Calculated properties

optB88-vdW predicts that WSe2 (P63/mmc) (2H polytype, in tension along [0001], other stresses relaxed) (remark: the same calculation in r2SCAN+rVV10 missed its lab check) has an ideal tensile strength (ITS, first local maximum in true stress) of 1.59 GPa.